Computed values

[HSE06] TlCuHfSe3 [Cmcm], (011) surface, ending in Cu over Se, from the bulk band edges: electron affinity = 4.03 eV